FeGe2MnY (space group I-4m2), +0.75% equibiaxial strain in (001) by HSE06 => calculated VBM–CBM gap 0.00 eV
TaCoNiGa (space group P-42m) by HSE06 => calculated VBM–CBM gap 0.00 eV